[r²SCAN] LiNbO3-type MnSnO₃: magnetic moment per atom = 0.00 Bohr magnetons per atom
[r²SCAN] CuSeS in P2₁3: magnetic moment per atom = 0.00 Bohr magnetons per atom
[r²SCAN+rVV10] NaLaHf₂O₆ in Fm3̄m: magnetic moment per atom = 0.00 Bohr magnetons per atom
[r²SCAN+rVV10] ZnNiS2 in Pc: magnetic moment per atom = 0.00 Bohr magnetons per atom
[r²SCAN+rVV10] Gd₃Cu₃Sb₄ in I4̄3d: magnetic moment per atom = 0.70 Bohr magnetons per atom
[r²SCAN+U] Li₃Co₂RuO₆ in C2/m (remark: the magnetic order is undecided): magnetic moment per atom = 0.00 Bohr magnetons per atom
[r²SCAN+rVV10] BaICl in P4/nmm: magnetic moment per atom = 0.00 Bohr magnetons per atom
[r²SCAN] Ba₄MnO₅ in Pmmn: magnetic moment per atom = 0.00 Bohr magnetons per atom